Computed values

compound, symmetry, case, theory, theoretical bandgap [eV], measured
tetragonal SnSc2ZnN4, I-4, -, DFT-LDA, 2.27, -
tetragonal AlGa2BN4, P-42m, biaxially strained by -0.75% in the (001) plane, DD-r2SCANH, 4.80, -
monoclinic TaLu2KO6, C2/m, -, r2SCAN+D3(BJ), 4.35, -
hexagonal ordered Mg0.75Zn0.25O, P-6m2, -, HSE06 hybrid DFT, 4.11, -
cubic GaTa6Si, Pm-3, -, HISS, 0.00, -
Ba2AlNbO6, Fm-3m, +3% uniaxial strain along [111], M06-SX, 4.93, -
vacancy-ordered double perovskite Cs2HfBr6, Fm-3m, -, r2SCAN meta-GGA, 3.68, -
tetragonal CuScY, P4/nmm, -, rMS-RPBEl, 0.00, -
hexagonal InMn, P6/mmm, under uniaxial strain of -2% in the [11-20] direction, GGA-PBEsol, 0.00, -
monoclinic ZnBeAt4, C2, -, DD-RSH-CAM, 4.22, -
orthorhombic Zn2CdTe3, C2221, -, HSE06 hybrid DFT, 1.92, -
wurtz-kesterite ZnCu2SiS4, -, biaxially strained by -1.5% in the (001) plane, r2SCAN+D4, 2.23, "unstrained ZnCu2SiS4 (wurtz-stannite, Pmn21): band gap 2.97 eV (300 K, indirect)"
CaBi2TiO6, R3, at 6 GPa, AM05, 2.87, -
In3GaP3As, Cm, -, MVS, 1.57, -
hexagonal SnAu, P6/mmm, -, AM05, 0.00, "SnAu (B8_1, P63/mmc): band gap 0 eV (a metal, no gap)"
monoclinic InSn, C2/m, fixed AgIn cell, r2SCAN-L, 0.00, "unstrained InSn (phase not stated): band gap 0 eV (a metal, no gap)"
monoclinic Sc4S3O5, Cm, -, HSE06 hybrid DFT, 2.69, -
monoclinic K3GeSe3, C2/m, biaxially strained by -3.6% in the (010) plane, GW (G₀W₀@r2SCAN), 3.75, -
tetragonal MgH2, -, under an applied pressure of 3 GPa, HSE06 hybrid DFT, 4.97, -
trigonal ZrTi4S5Se5, P3m1, -, HSE06 hybrid DFT, 0.00, -
monoclinic In4BAs2PSb2, Cm, biaxially strained by -0.8% in the (001) plane, GGA-PBEsol, 0.00, -
Cu3Au-type Pt3V, -, +3% axial strain along [001] at fixed cross-section, GAM, 0.00, -
BaCdAg2Zn, F222, -, BEEF-vdW, 0.00, -
CaMgTl2Br6, R-3, -, GGA-PBEsol, 3.63, -